Simulation summary

harmonic transition-state theory on rev-vdW-DF2 predicts that Ti(N(CH₃)₂)2Cl₂* + AlCl₃* → Ti(N(CH₃)₂)2Cl* + AlCl₄* on the Al-terminated Al₃Ti(110) surface (remark: this method missed its lab check on barriers; further bonds break past the saddle) has a 200 °C forward rate constant per site at unit coverages, log10(k/s⁻¹) of 6.0, a 300 °C forward rate constant per site at unit coverages, log10(k/s⁻¹) of 7.3, a 400 °C forward rate constant per site at unit coverages, log10(k/s⁻¹) of 8.1 and a common logarithm of the rate constant of the back reaction in s⁻¹ per site, at 300 °C and unit coverages of 9.9.
PBEsol gives tungsten hopping between interstitial positions in diamond cubic silicon (space group Fd3̄m) (path: the lowest for long-range travel, charge +1) (remark: a change of spin could lower the barrier; the same calculation in r2SCAN missed its lab check) a minimum eigenvalue of ΔPij = Pij(saddle) − ⟨Pij(ground state)⟩, averaged over orientations, P being the elastic dipole tensor (positive for expansion) of 4.7 eV, an intermediate principal value of the saddle-point elastic dipole tensor relative to the orientation-averaged ground state (positive = expansive) of 4.7 eV and a maximum eigenvalue of the elastic dipole difference P_saddle − ⟨Pgs⟩, with ⟨ ⟩ the average over orientations (positive = expansive) of 12.2 eV.
scalar-relativistic r²SCAN predicts that an isolated pair of neutral N and Sb atoms (lowest electronic state found, positive if the Sb end is positive) has a dipole moment μ at an interatomic distance of 0.15 Å of -0.96 D, a dipole moment μ at an interatomic distance of 0.2 Å of -1.29 D, a dipole moment μ at an interatomic distance of 0.25 Å of -1.90 D, a dipole moment μ at an interatomic distance of 0.3 Å of -2.24 D, a dipole moment μ at an interatomic distance of 0.35 Å of -2.79 D and a dipole moment μ at an interatomic distance of 0.4 Å of -3.45 D.
RPBE + defect scattering theory predicts that an osmium-on-aluminum antisite (Os_Al) in Al₃Os₂ (space group I4/mmm) (Wyckoff position 4e (Al)) (remark: not checked against measurements; it's magnetic in only some functionals) has an orientationally averaged specific residual resistivity (dilute limit) of 63.1 μΩ cm per at.%.
RPBE//rev-vdW-DF2 gives TiF₂(ads) → TiF(ads) + F(ads) on Ti₅Si₃(0001) with mixed Si/Ti termination (remark: its magnetic state may differ from rev-vdW-DF2's; the program warned about an electronic state) a transition-state energy relative to the adsorbed reactant of 0.62 eV.
r2SCAN gives a Ga atom (neighbours O at 1.81, 1.81 and 1.88 Å; nearest metal Zn at 2.54 Å; 3.49 Å from the defect) at an O vacancy holding one H (charge 0; as H on metal; the missing O was bonded to 1 In and 2 Zn; nearest metals Zn at 1.9 Å, In at 2.4 Å, Zn at 2.9 Å, Ga at 3.1 Å and Ga at 3.4 Å) in low-density a-InGaZnO₄ (ρ = 5.24 g/cm³) (remark: not checked against measurements; a learned potential made the glass; the structure isn't a minimum in HSE06; this method's Ga and In couplings were 30 to 70% too small in two measured radicals; the isotropic part lacks core polarization; this form is never the stable one in HSE06) an A_iso(⁶⁹Ga) of 832 MHz, a principal ⁶⁹Ga hyperfine coupling constant of smallest magnitude of 760 MHz, a principal ⁶⁹Ga hyperfine coupling constant of intermediate magnitude of 764 MHz and a largest-magnitude principal value of the ⁶⁹Ga hyperfine tensor of 971 MHz.
r²SCAN (VASP) predicts that interstitial copper at a coherent (111) twin boundary in gallium(III) arsenide (GaAs) (space group F4̄3m) (ortho-twin, in the +1 charge state) (remark: not checked against measurements; uncertain by about 0.005 eV from the potential step across the fault) has a minimum segregation energy over sites in the planar fault, for the side of the polar fault on which the defect has the lower energy, negative if bound to the fault of -0.050 eV.
optB88-vdW//rev-vdW-DF2 gives the reaction Al(CH3)Cl2* → Al(CH3)Cl* + Cl* on Al-terminated θ-CuAl2(001) (remark: the same calculation in rev-vdW-DF2 missed its lab check) a transition-state energy relative to the adsorbed reactant of 0.30 eV and an apparent activation energy relative to the gas-phase reactant of -1.43 eV.